With GGA-PBEsol, we obtain for B1 MgO with 2 substitutional Be on the Mg sublattice per 16-formula-unit supercell (one quasi-random cell, (001) film at +1% biaxial strain, space group P1, pseudocubic axes a ≤ b) (remark: not checked against measurements; includes local shifts around the defects) a polar displacement parallel to a averaged over magnesium sites of 0.030 Å, a polar displacement parallel to b averaged over magnesium sites of 0.015 Å, a polar displacement parallel to c averaged over magnesium sites of 0.024 Å and an ionic polarization calculated from formal charges of 19.6 μC cm⁻². With rev-vdW-DF2//r2SCAN+rVV10, we obtain for the surface of amorphous InGaZnO₄, initially clean, with HBr adsorbed at an areal density of 0.9 nm⁻² (1.16 nm² cell) (remark: one patch of a glass that a learned potential made) a change in vacuum level on surface modification, aligned to the potential in the slab interior of -0.13 eV. Calculations on gaseous InH2(hmds) (name: (bis(trimethylsilyl)amido)dihydridoindium) with ωB97M-V//ωB97X-D3(BJ) yield a N(2p) character of the hole left by vertical ionisation of 66 %, a C(2p) character of the hole left by vertical ionisation of 20 %, a H(1s) character of the hole left by vertical ionisation of 7 % and a root-mean-square radius of the orbital emptied on vertical ionisation of 2.0 Å. Calculations on the isolated neutral Ge–Sb diatomic system (lowest electronic state found, head-on collision, by centre-of-mass energy) with scalar-relativistic LDA (remark: not checked against measurements) yield a minimum internuclear distance at a collision energy of 1000 eV of 0.651 Å and a minimum internuclear distance at a collision energy of 3000 eV of 0.4638 Å. Calculations on the reaction O-H* + HfCp2Cl2 → O-Hf(C5H5)2Cl* + HCl (HfCp2Cl2 = dichlorobis(cyclopentadienyl)hafnium) on amorphous Ta₂O₅ surface bearing 4.7 OH groups per nm² (1.27 nm² cell, gas at 10 Pa) with transition-state theory on r2SCAN+rVV10 (remark: this method missed its lab check on sticking probabilities; one patch of a glass that a learned potential made; the slab has a lower form; with estimated vibrations) yield a log₁₀ of the net reaction rate per surface site (s⁻¹) at 150 °C, side reactions ignored of 3.9, a log₁₀ of the net reaction rate per surface site (s⁻¹) at 250 °C, side reactions ignored of 4.0, a log₁₀ of the net reaction rate per surface site (s⁻¹) at 350 °C, side reactions ignored of 3.3 and a log₁₀ of the net reaction rate per surface site (s⁻¹) at 450 °C, side reactions ignored of 2.5. With HSE, we obtain for a substitutional zinc atom paired with iron at an interstitial site in silicon-I (charge 0, spin 2, about Cs symmetry, nucleus: Si with 4 Si at 2.36 to 2.40 Å and 1 Fe at 2.91 Å, 2.91 Å from the atom with the most spin, mean of 2 alike) (remark: the isotropic part lacks core polarization) an isotropic hyperfine interaction with the ²⁹Si nucleus of -6.49 MHz and a ²⁹Si anisotropic hyperfine parameter b (with A∥ = a + 2b) of -0.57 MHz. Calculations on an O vacancy (charge 0; 2.5 Å into the amorphous SiO2 from the Si/SiO2 interface at the channel's upper face; nearest its centre are Si at 1.3 Å, Si at 1.3 Å and O at 2.0 Å) in a stack of HfO₂/SiO₂ (IL)/Si(110) with PBEsol on HSE06 geometries (remark: atoms' shifts narrowly missed their lab check; one small model of the interface) yield an initial-state contribution to the defect-induced Hf 4f binding-energy shift of an atom 3.7 Å from the defect's center of 0.10 eV, a defect-induced ΔEB(Si 2p) (initial state, one atom 3.8 Å from the defect center, lower of 2 distinct values there) of -0.07 eV, an initial-state ΔBE(Si 2p) due to the defect (single atom, higher ΔBE of 2 site types 3.8 Å from defect center) of 0.01 eV and an initial-state contribution to the defect-induced O 1s binding-energy shift of an atom 3.8 Å from the defect's center of -0.02 eV. With GGA-PBEsol, we obtain for Ca and Si co-doped wurtzite GaN (16.7% and 16.7% of cation sites, respectively) (stress-free, one quasi-random Ga32Ca8Si8N48 cell, lowest unconstrained path found for polarization reversal in 48 formula units) (remark: not checked against measurements) an energy barrier for polarization reversal of 80.9 meV per formula unit. Calculations on the reaction Co(CO)3(NO) → Co(CO)2(NO)* + CO* on clean copper (111) surface (0.88 nm² cell) with optB88-vdW//r2SCAN+rVV10 (remark: r2SCAN+rVV10 missed its lab check on barriers) yield a ΔE‡ (from the adsorbed state) of 0.09 eV and an apparent barrier (transition state vs. separated reactants) of -0.43 eV. With PBEsol + Landauer transport, we obtain for H at the symmetric (11-23)[1-100] tilt GB in Ru (hcp) (interstitial, 3.63 solute atoms per nm²) (remark: the same calculation in r2SCAN missed its lab check on pure metals' clean boundaries; the solute changed the boundary's structure; may not be converged) an excess specific resistance relative to the clean boundary of -0.050 fΩ m², an area-normalized resistance of 0.597 fΩ m², a 1 − T̄ (T̄ = mean electron transmission probability) of 50.8 % and a Landauer G/A of 0.8510 ×10¹⁵ S/m². With r2SCAN+rVV10, we obtain for an inhibitor layer of bis(dimethylamino)dimethylsilane (bound by SiMe2(NMe2)2 → SiC4H12N* + C2H6N*) on bare W(110) (1.48 nm² cell) (remark: this method missed its lab check on layers' densities and losses) a ΔE per molecule added, θ = 0 → 0.7 nm⁻² of -3.34 eV, a ΔE per molecule added, θ = 0.7 → 1.3 nm⁻² of -2.90 eV and a ΔE per molecule added, θ = 1.3 → 2 nm⁻² of 1.50 eV. With r2SCAN+rVV10, we obtain for a vacuum-separated Hf₀.₅Zr₀.₅O₂ (100) slab containing 6 cation planes and constructed from the nonpolar orthorhombic structure (space group Pbcn) (indexed on a 4.9 × 5.7 × 5.2 Å cell, Hf and Zr in alternate planes, at -3% biaxial strain, bare) (remark: not checked against measurements; the film left that phase as it relaxed, and what it became depends on the search) a mean Bader charge of the cations in cation layer 1, counted inward from the surface and averaged over the two faces of 2.58 e, a mean Bader charge of the cations in cation layer 2, counted inward from the surface and averaged over the two faces of 2.65 e and a mean Bader charge of the cations in cation layer 3, counted inward from the surface and averaged over the two faces of 2.66 e. Calculations on copper at an interstitial site in bixbyite indium oxide (charge +1, no free-carrier scattering, 1e20 defects/cm³) with HSE06 (partly with r2SCAN force constants) + T-matrix and Boltzmann transport (remark: the same calculation in r2SCAN missed its lab check on dopants that give free carriers; the defect's scattering is probably a little low) yield a phonon thermal conductivity at room temperature with mean free paths limited to 20 nm by boundary scattering of 3.17 W/m·K, a phonon thermal conductivity at room temperature with mean free paths limited to 100 nm by boundary scattering of 4.42 W/m·K and a phonon thermal conductivity at room temperature with mean free paths limited to 1000 nm by boundary scattering of 6.29 W/m·K. Calculations on an O atom (bonded to 3 Ga; to 3 Ga and 1 Zn without the defect; 3.93 Å from the defect) at an O vacancy holding one H (charge -1; as H on metal; the missing O was bonded to 3 Ga; nearest metals Ga at 1.4 Å, Zn at 2.0 Å, Ga at 2.3 Å, Zn at 3.0 Å and Ga at 3.2 Å) in a-In–Ga–Zn–O with cation ratio In:Ga:Zn = 1:2:1 with LAK on r2SCAN geometries (remark: such values missed their lab check; a learned potential made the glass; metals trap two of the electrons, and in HSE06 such forms are almost never as stable as charge +1) yield a ¹⁷O NMR quadrupolar coupling parameter C_Q of 3.78 MHz. With rev-vdW-DF2, we obtain for NPd₂ in Pnnm (remark: has imaginary modes) a mean atomic volume of 12.7 A^3/atom. With optB88-vdW//rev-vdW-DF2, we obtain for the reaction of adsorbed W(CH₃)₂ with adsorbed H to form adsorbed W(CH₃) and adsorbed CH₄ on the Si-terminated (112) surface of WSi₂ in the tetragonal structure (remark: the same calculation in rev-vdW-DF2 missed its lab check; a much lower path may exist) an Ea relative to separately adsorbed reactants of 1.25 eV.